ordered BaZr0.5Ti0.5N2 in P4mm, no. 99 by PBEsol+DMFT => theoretical band gap 1.60 eV
HfAgCu in I4mm by WC => volume 16.2 Å3/atom